Simulation summary

At the r2SCAN level, orthorhombic ordered Sn0.2Si0.8 (Imm2) shows a calculated maximum bandgap in the neighbourhood of the Fermi energy of 0.226 eV and a calculated energy gap between occupied and unoccupied states of 0.226 eV. At the PBEsol level, a neutral Y vacancy defect (VY) in tetragonal MgY4Te5 (I4/m) (calculated in a cell of 30 atoms) shows a density of states N(E) averaged over approximately EF ± 0.4 eV of 0.459 states/eV per atom. According to r2SCAN+D3(BJ), a neutral O vacancy defect (VO) (site 2 of 4) in orthorhombic Mg2ZnO3 (Cmmm) (48-atom cell, μi = μi(pure element)) has an E_form of 6.24 eV. At the PBEsol level, rocksalt zinc oxide shows a shear modulus (VRH average) of 69.42 GPa, an E_Hill of 185.2 GPa, a stiffness matrix element C11 of 254.9 GPa, a stiffness matrix element C12 of 150.8 GPa, a stiffness matrix element C44 of 84.17 GPa and a Poisson's ratio νH in the Hill approximation of 0.334. Experiment gives ZnO (P63mc) a Young's modulus of 124 GPa (298 K). Experiment gives ZnO (hexagonal, P63mc) a shear modulus of 45 GPa (polycrystal, 293 K). Experiment gives ZnO (wurtzite, P63mc) a Poisson's ratio of 0.353 (single crystal, 298 K, Hill average from single-crystal constants, ultrasonic pulse). According to r2SCAN+SOC, a neutral Mg vacancy in Mg2Au4CuSn (R-3m) (32-atom cell, from the pure elements) has an E_form of 0.81 eV. According to PBEsol, Sn substituting for Ga in TiIrZnGa (F-43m) (1 in 8) (remark: doubtful: the moment doesn't fit the electron count, so bands are partly filled on this k-mesh) has a total magnetization of the cell of 0.573 μB and a maximum spin magnetic moment on a single atom of 0.042 μB. At the SevenNet-0 (machine-learned potential) level, cubic Ce4S5O3 (P-43m) shows an E_f of -2.08 eV per atom. According to MACE-MPA-0 (machine-learned potential), a neutral Sb-on-Te antisite (SbTe) (site 2 of 2) in rhombohedral La8SbP3Te4 (R-3m) (32-atom cell, μi = μi(pure element)) has an E_form of 0.95 eV. At the MACE-MPA-0 (machine-learned potential) level, the (10-10) surface of TaV2 (P63/mmc) (4.4 Å film) shows a surface energy per unit area of 2.54 J/m^2. According to BLYP, a neutral Hf vacancy (next to 8 Ru) in Hf3Ru2Ir (P4/mmm) (24-atom cell, from the pure elements) (remark: doubtful: it includes the strain energy of another functional's geometry) has an E_form of 1.99 eV. According to PET-OMat-S (machine-learned potential), a neutral Mg-on-Al antisite (site 2 of 3) in MgLa2Zn3Al4 (P-4m2) (30-atom cell, from the pure elements) has an E_form of 0.46 eV. According to MACE-MPA-0 (machine-learned potential), a neutral Ba vacancy defect (VBa) in trigonal barium cuprate (BaCuO2) (P3121) (36-atom cell, μi = μi(pure element)) has an E_form of 5.68 eV.